Simulation summary

At the DFT-r2SCAN level, the (1 1 4) surface plane of GaAu3Pd4 (I4/mmm) shows a workfunction of 5.06 eV. At the DFT-r2SCAN level, lanthanum orthoferrite (LaFeO3) shows a total magnetic moment per atom of 0.00 Bohr magnetons per atom. As measured, it has a saturation moment per atom of 0.0088 μB (orthorhombic perovskite, single crystal, in a saturating field, weak ferromagnetic moment of canted antiferromagnet, bulk).